When AsNbO4 (space group Cmmm) is calculated with LDA (remark: doubtful: the gap is so narrow that the bands may be inverted), the mh* (harmonic average over directions) is 1.498 m0.

We ran PET-OMat-S (machine-learned potential) on TiMo (space group Cmmm) (pressurized to 16 GPa) and found that its volume per atom is 14.7 Å^3/atom.